Simulation summary

zinc titanium nitride (I-42d) / PBEsol on HSE06 bands+SOC / isotropically averaged electron mobility μe at 300 K: 242.3 cm² V⁻¹ s⁻¹ / electron mobility in the ab plane at 300 K: 239.6 cm² V⁻¹ s⁻¹ / μe along c at 300 K: 247.6 cm² V⁻¹ s⁻¹ / average electron mobility in the strained plane at 300 K: 239.6 cm² V⁻¹ s⁻¹ / electron mobility perpendicular to the strained plane at 300 K: 247.6 cm² V⁻¹ s⁻¹ / one-third of the trace of the hole mobility tensor at 300 K: 74.51 cm² V⁻¹ s⁻¹
silver gold sulfide AgAuS2 (C2/m) / HSE06+D3(BJ) (remark: doubtful) / theoretical direct band gap: 1.697 eV